According to HISS, a neutral vacancy on the Zn sublattice (site 1 of 3) in Mg2Zn3S4Se (space group Imm2) (30 atoms/cell) has a calculated largest Eg near the Fermi energy of 2.543 eV, a calculated gap between the highest occupied and lowest unoccupied levels of 0.000 eV, a net spin magnetic moment per cell of 2 Bohr magnetons and a largest local magnetic moment (spin contribution) of 0.425 Bohr magnetons.
According to MACE-MPA-0 (machine-learned potential), SrCaO2 (space group I41/amd) has a ΔHf of -2.94 eV atom⁻¹.
According to SevenNet-l3i5 (machine-learned potential), a Se dopant on a Bi site in eulytine-type bismuth germanate (1/8 substitution) has a substitution energy of 2.81 eV.
At the MACE-MPA-0 (machine-learned potential) level, a neutral vacancy on the La sublattice in CaMg5La2 (space group C2/m) (relative to the pure elements, supercell of 32 atoms) (remark: doubtful: it relaxed to a cell whose proportions differ from the given one's by over 8%) shows a defect formation enthalpy ΔHf of 1.49 eV.
At the HISS+SOC level, a (001) film of CaZnSn (about 8 Å thick (on the ordered crystal's own axes), with La for the outermost Ca) shows a calculated electronic band gap of 0.00 eV.
According to HSE06 hybrid DFT, the (001) strontium monofluorophosphate surface (space group P21/c) (3.4 Å thick) has a calculated Eg (direct) of 6.239 eV.
At the r2SCAN meta-GGA level, a Cr dopant on a vanadium site in paramontroseite vanadium dioxide (1/8 substitution) shows a density of electronic states g(E) within roughly 0.4 eV on either side of the Fermi level of 0.339 states/eV per atom, a spin polarisation in the vicinity of the Fermi level of 98.78 %, a net spin magnetic moment per cell of 9 Bohr magnetons and a largest local magnetic moment (spin contribution) of 2.439 Bohr magnetons.
At the r2SCAN meta-GGA level, the (001) surface of RuAs3 (space group P-1) (11.6 Å film) shows a vacuum work function of 4.91 eV.
At the r²SCAN+D3(BJ) level, a Zr dopant on a Sb site (3-fold site) in orthorhombic antimony trisulfide (1/16 substitution) shows a unit cell dimension a of 11.20 angstrom, a cell parameter along the b axis of 3.915 angstrom, a unit-cell parameter c of 10.89 angstrom, a doped-site bond distance d_avg, averaged over the 3 nearest neighbours of 2.618 angstrom and a volume change per atom of -2.944 %.
At the r2SCAN meta-GGA level, MnFe2Si (space group Fm-3m) shows a density of electronic states g(E) within roughly 0.4 eV on either side of the Fermi level of 0.722 states/eV per atom, a spin polarisation in the vicinity of the Fermi level of 93.94 % and a largest local magnetic moment (spin contribution) of 2.828 Bohr magnetons.
According to MS1, Pd5AuInSb (space group Amm2) has a volume of 16.2 A^3/atom.
According to r2SCAN meta-GGA, Sc4Sb4Se3S (space group I4mm) has a volume of 22.8 A^3/atom.
At the PET-OMat-S (machine-learned potential) level, the (100) surface of Zr5FePt2 (space group Pbam) (10.7 Å film) shows a surface energy γ of 1.27 J/m².
At the r2SCAN meta-GGA level, Cu2RhTi3 (space group P4/mmm) shows a unit cell dimension a of 3.088 angstrom, a unit-cell parameter c of 9.124 angstrom, a ρ_calc of 7.133 g/cm3, a mean distance to the closest neighbouring atom of 2.639 angstrom and an average bond length from Ti to its 14 closest atoms of 2.837 angstrom.
At the DFT (PBEsol) level, NiPtO3 (space group R-3) (remark: not the ground state) shows a frequency of the lowest Γ-point optical mode (negative values denote imaginary frequencies) of 153.4 1/cm.
According to HSE06 hybrid DFT, the (001) surface of K3WS4 (space group I-43m) (19.0 Å film) has a calculated electronic band gap of 0.00 eV.